DFT results

silver aluminium sulfide [R-3m, no. 166] was studied in r²SCAN, where its average Ag vibrational frequency ωav equals 81 1/cm, its average Al vibrational frequency ωav equals 289 1/cm and its average S vibrational frequency ωav equals 283 1/cm.
Within r²SCAN, magnesium metaborate [Pbcn, no. 60] is found to have an average Mg vibrational frequency ωav of 295 1/cm, an average B vibrational frequency ωav of 912 1/cm and an average O vibrational frequency ωav of 547 1/cm.
cobalt orthogermanate [R-3m, no. 166] was studied in r2SCAN+U, where its average Co vibrational frequency ωav equals 217 1/cm, its average Ge vibrational frequency ωav equals 292 1/cm and its average O vibrational frequency ωav equals 463 1/cm.
Within r²SCAN, Ti3ZrN [Pm-3m, no. 221] is found to have an average Zr vibrational frequency ωav of 161 1/cm, an average Ti vibrational frequency ωav of 210 1/cm and an average N vibrational frequency ωav of 478 1/cm.